First-principles data

Formula	Symmetry	Case	Functional	Result	expt.
LaCo4B	P6/mmm	double counting: fixed, bands: pbesol, kelvin: 600	PBEsol+DMFT at 600 K with a fixed double counting, paramagnetic	calculated paramagnetic-phase band gap from dynamical mean-field theory 0.0 eV; effective mass enhancement from dynamical mean-field theory 2.37; linear specific-heat coefficient γ (DMFT, per f.u.) 85.6 mJ/(mol K²); max. long-lived local moment mz (DMFT, PM phase) 1.21 μ_B; maximum root-mean-square z component of the instantaneous local moment in DMFT 1.73 μ_B	-
orthorhombic FeSiTi	Pnma	j: 0.7, double counting: fixed, bands: pbesol, kelvin: 600	PBEsol+DMFT at 600 K with J = 0.7 eV and a fixed double counting, paramagnetic	calculated paramagnetic-phase band gap from dynamical mean-field theory 0.0 eV; effective mass enhancement from dynamical mean-field theory 1.90; linear specific-heat coefficient γ (DMFT, per f.u.) 23.7 mJ/(mol K²); max. long-lived local moment mz (DMFT, PM phase) 0.90 μ_B; maximum root-mean-square z component of the instantaneous local moment in DMFT 1.87 μ_B	-
Y2CoN2	I4/mmm	double counting: following, bands: r2scan, kelvin: 600	r2SCAN+DMFT at 600 K, paramagnetic	calculated paramagnetic-phase band gap from dynamical mean-field theory 0.0 eV; max. long-lived local moment mz (DMFT, PM phase) 0.81 μ_B; maximum root-mean-square z component of the instantaneous local moment in DMFT 1.52 μ_B	-
dhcp Co	P6_3/mmc	double counting: fixed, kelvin: 600	r2SCAN+DMFT at 600 K with a fixed double counting, paramagnetic	calculated paramagnetic-phase band gap from dynamical mean-field theory 0.0 eV	Co (phase not stated): band gap = 0 eV (a metal, no gap)
trigonal Mn7Nb2Ti3	P-3m1	double counting: fixed, bands: r2scan, kelvin: 600	r2SCAN+DMFT at 600 K with a fixed double counting, paramagnetic	calculated paramagnetic-phase band gap from dynamical mean-field theory 0.0 eV; max. long-lived local moment mz (DMFT, PM phase) 0.83 μ_B; maximum root-mean-square z component of the instantaneous local moment in DMFT 2.22 μ_B	-
trigonal K9SbTe17Ti9	P3m1	j: 0.2, double counting: fixed, kelvin: 600	PBEsol+DMFT at 600 K with J = 0.2 eV and a fixed double counting, paramagnetic	calculated paramagnetic-phase band gap from dynamical mean-field theory 0.0 eV; effective mass enhancement from dynamical mean-field theory 1.70; linear specific-heat coefficient γ (DMFT, per f.u.) 181.0 mJ/(mol K²); max. long-lived local moment mz (DMFT, PM phase) 0.60 μ_B; maximum root-mean-square z component of the instantaneous local moment in DMFT 1.53 μ_B	-
tetragonal Al9Fe6Ge	P4mm	double counting: fixed, bands: pbesol, kelvin: 600	PBEsol+DMFT at 600 K with a fixed double counting, paramagnetic	calculated paramagnetic-phase band gap from dynamical mean-field theory 0.0 eV; effective mass enhancement from dynamical mean-field theory 1.31; linear specific-heat coefficient γ (DMFT, per f.u.) 13.1 mJ/(mol K²); max. long-lived local moment mz (DMFT, PM phase) 0.21 μ_B; maximum root-mean-square z component of the instantaneous local moment in DMFT 1.66 μ_B	-
orthorhombic C3Hf2Mn4Zn3	Cmcm	double counting: fixed, bands: r2scan, kelvin: 600	r2SCAN+DMFT at 600 K with a fixed double counting, paramagnetic	calculated paramagnetic-phase band gap from dynamical mean-field theory 0.0 eV; effective mass enhancement from dynamical mean-field theory 1.44; linear specific-heat coefficient γ (DMFT, per f.u.) 26.8 mJ/(mol K²); max. long-lived local moment mz (DMFT, PM phase) 0.36 μ_B; maximum root-mean-square z component of the instantaneous local moment in DMFT 1.89 μ_B	-